* Ni2RhTe3 (space group P21/m): HSE06 max abs(m) in Ni atomic spheres 0.74 μ_B, max abs(m) in Rh atomic spheres 0.18 μ_B
* Li2CuFeO4 (space group P2/m): HSE06 max abs(m) in Fe atomic spheres 4.03 μ_B, max abs(m) in Cu atomic spheres 1.06 μ_B, max abs(m) in O atomic spheres 0.41 μ_B